{"compound": "gas-phase dissociative electron attachment e⁻ + GaCl3(SMe2) → GaCl2(SMe2)⁻ + Cl", "method": "PBE0-D3(BJ)//ωB97X-D3(BJ)", "remark": "not checked against measurements", "thermochemical threshold at 0 K [eV]": 1.95}
{"compound": "gas-phase DEA reaction WH2Cl3 + e⁻ → WH2Cl2 + Cl⁻", "method": "CCSD(T)//ωB97X-D3(BJ)", "remark": "not checked against measurements; a structure keeps a stray imaginary mode", "thermochemical threshold at 0 K [eV]": 0.04}
{"compound": "the gas-phase dissociative electron attachment e⁻ + FeCl2(CO)3 → FeCl(CO)3⁻ + Cl", "method": "ωB97M-V//ωB97X-D3(BJ)", "remark": "not checked against measurements; far from the other functionals; a ground state's spin is unsure", "thermochemical threshold at 0 K [eV]": 0.65}
{"compound": "dissociative ionization channel Mg(allyl)(g) + e⁻ → Mg(g) + allyl⁺(g) + 2 e⁻", "method": "CCSD(T)//ωB97X-D3(BJ)", "remark": "not checked against measurements", "thermochemical threshold at 0 K [eV]": 8.67}
{"compound": "gas-phase dissociative ionization e⁻ + SbH2(iPr) → SbH2 + iPr⁺ + 2 e⁻", "method": "PBE0-D3(BJ)//ωB97X-D3(BJ)", "remark": "not checked against measurements", "thermochemical threshold at 0 K [eV]": 9.41}
{"compound": "gas-phase dissociative electron attachment e⁻ + GeH3(SMe) → GeH3⁻ + SMe", "method": "CCSD(T)//ωB97X-D3(BJ)", "remark": "not checked against measurements", "thermochemical threshold at 0 K [eV]": 1.54}
{"compound": "reaction ZrF3(NH2)(g) + e⁻ → ZrF3⁺(g) + NH2(g) + 2e⁻", "method": "CCSD(T)//ωB97X-D3(BJ)", "remark": "not checked against measurements", "thermochemical threshold at 0 K [eV]": 12.31}
{"compound": "gas-phase ion-pair formation e⁻ + In(NEtMe)2 → In(NEtMe)⁻ + NEtMe⁺ (rearranged) + e⁻", "method": "r2SCAN-D4//ωB97X-D3(BJ)", "remark": "not checked against measurements", "thermochemical threshold at 0 K [eV]": 5.78}
{"compound": "gas-phase dissociative electron attachment e⁻ + In(EtCp)Me → InMe⁻ + EtCp", "method": "PBE0-D3(BJ)//ωB97X-D3(BJ)", "remark": "not checked against measurements", "thermochemical threshold at 0 K [eV]": 0.92}
{"compound": "production of SH⁻ plus SiH3 by dissociative attachment of a free electron to vapor-phase SiH3(SH)", "method": "ωB97M-V//ωB97X-D3(BJ)", "remark": "not checked against measurements", "thermochemical threshold at 0 K [eV]": 1.50}
{"compound": "reaction Ru(CO)3(N2)(g) + e⁻ → Ru(CO)2(N2)⁺(g) + CO(g) + 2e⁻", "method": "PBE0-D3(BJ)//ωB97X-D3(BJ)", "remark": "not checked against measurements", "thermochemical threshold at 0 K [eV]": 9.10}
{"compound": "gas-phase ion-pair formation e⁻ + GaMe3(C2H4) → GaMe2(C2H4)⁺ + CH3⁻ + e⁻", "method": "B2GP-PLYP-D3(BJ)//ωB97X-D3(BJ)", "remark": "not checked against measurements", "thermochemical threshold at 0 K [eV]": 8.59}
{"compound": "gas-phase dissociative ionization e⁻ + GeH3(tBu) → GeH3⁺ + tBu + 2 e⁻", "method": "CCSD(T)//ωB97X-D3(BJ)", "remark": "not checked against measurements", "thermochemical threshold at 0 K [eV]": 11.01}
{"compound": "gas-phase ion-pair formation e⁻ + Si(NC4H8) → Si⁻ + NC4H8⁺ (rearranged) + e⁻", "system": "ligand: pyrrolidino", "method": "PBE0-D3(BJ)//ωB97X-D3(BJ)", "remark": "not checked against measurements", "thermochemical threshold at 0 K [eV]": 7.65}
{"compound": "the gas-phase dissociative electron attachment e⁻ + SiH2Me → SiHMe⁻ + H", "method": "B2GP-PLYP-D3(BJ)//ωB97X-D3(BJ)", "remark": "not checked against measurements", "thermochemical threshold at 0 K [eV]": 2.22}
{"compound": "gas-phase dissociative ionization e⁻ + SiF3(SMe) → SiF2(SMe)⁺ + F + 2 e⁻", "method": "ωB97M-V//ωB97X-D3(BJ)", "remark": "not checked against measurements", "thermochemical threshold at 0 K [eV]": 14.31}
{"compound": "the gas-phase dissociative ionization e⁻ + BH(PH3) → BH + PH3⁺ + 2 e⁻", "method": "PBE0-D3(BJ)//ωB97X-D3(BJ)", "remark": "not checked against measurements", "thermochemical threshold at 0 K [eV]": 11.10}
{"compound": "RuHF2⁺ formation from gas-phase RuH2F2 (e⁻ + RuH2F2 → RuHF2⁺ + H + 2e⁻)", "method": "PBE0-D3(BJ)//ωB97X-D3(BJ)", "remark": "not checked against measurements", "thermochemical threshold at 0 K [eV]": 12.86}
{"compound": "the gas-phase dissociative ionization e⁻ + GeH3(OMe) → GeH3 + OCH3⁺ (rearranged) + 2 e⁻", "method": "PBE0-D3(BJ)//ωB97X-D3(BJ)", "remark": "not checked against measurements", "thermochemical threshold at 0 K [eV]": 10.85}
{"compound": "gas-phase ion-pair formation e⁻ + SiMe2F → SiMeF⁺ + CH3⁻ + e⁻", "method": "CCSD(T)//ωB97X-D3(BJ)", "remark": "not checked against measurements", "thermochemical threshold at 0 K [eV]": 11.11}
{"compound": "electron-induced dipolar dissociation of gaseous SnBrI2 into Br⁻ and rearranged SnI2⁺", "method": "ωB97M-V//ωB97X-D3(BJ)", "remark": "not checked against measurements", "thermochemical threshold at 0 K [eV]": 7.06}
{"compound": "reaction Ru(C2H4)(CO)(g) + e⁻ → Ru(C2H4)⁺(g) + CO(g) + 2e⁻", "method": "B2GP-PLYP-D3(BJ)//ωB97X-D3(BJ)", "remark": "not checked against measurements; a ground state's spin is unsure", "thermochemical threshold at 0 K [eV]": 9.15}
{"compound": "the gas-phase dissociative ionization e⁻ + AlHFCl → AlHF⁺ + Cl + 2 e⁻", "method": "B2GP-PLYP-D3(BJ)//ωB97X-D3(BJ)", "remark": "not checked against measurements", "thermochemical threshold at 0 K [eV]": 12.75}
{"compound": "the gas-phase dissociative ionization e⁻ + TiCl(OH)2 → TiCl(OH) + OH⁺ + 2 e⁻", "method": "B2GP-PLYP-D3(BJ)//ωB97X-D3(BJ)", "remark": "not checked against measurements", "thermochemical threshold at 0 K [eV]": 17.96}
{"compound": "gas-phase DEA reaction SnH3Br + e⁻ → SnH3 + Br⁻", "method": "CCSD(T)//ωB97X-D3(BJ)", "remark": "not checked against measurements", "thermochemical threshold at 0 K [eV]": 0.12}
{"compound": "gas-phase dissociative ionization e⁻ + SiH3(OSiMe3) → SiH2(OSiMe3) + H⁺ + 2 e⁻", "method": "ωB97M-V//ωB97X-D3(BJ)", "remark": "not checked against measurements", "thermochemical threshold at 0 K [eV]": 17.41}
{"compound": "dissociative (e,2e) ionization of gas-phase MoCl(CO)3 to CO⁺ and neutral MoCl(CO)2", "method": "r2SCAN-D4//ωB97X-D3(BJ)", "remark": "not checked against measurements; a ground state's spin is unsure", "thermochemical threshold at 0 K [eV]": 15.98}
{"compound": "the gas-phase dissociative ionization e⁻ + Ge(OH)(hfac) → Ge(OH)⁺ + hfac + 2 e⁻", "system": "hfac: hexafluoroacetylacetonato", "method": "r2SCAN-D4//ωB97X-D3(BJ)", "remark": "not checked against measurements", "thermochemical threshold at 0 K [eV]": 11.18}
{"compound": "the gas-phase dissociative ionization e⁻ + ZnH(OH) → Zn(OH) + H⁺ + 2 e⁻", "method": "CCSD(T)//ωB97X-D3(BJ)", "remark": "not checked against measurements", "thermochemical threshold at 0 K [eV]": 17.09}
{"compound": "the gas-phase dissociative ionization e⁻ + GaHFCl → GaHCl⁺ + F + 2 e⁻", "method": "CCSD(T)//ωB97X-D3(BJ)", "remark": "not checked against measurements", "thermochemical threshold at 0 K [eV]": 13.05}
{"compound": "the gas-phase dissociative ionization e⁻ + InMe2(iBu) → InMe(iBu)⁺ + CH3 + 2 e⁻", "method": "PBE0-D3(BJ)//ωB97X-D3(BJ)", "remark": "not checked against measurements", "thermochemical threshold at 0 K [eV]": 8.13}
{"compound": "gas-phase dissociative electron attachment e⁻ + AsMe2(NHMe) → AsMe(NHMe) + CH3⁻", "method": "CCSD(T)//ωB97X-D3(BJ)", "remark": "not checked against measurements", "thermochemical threshold at 0 K [eV]": 2.57}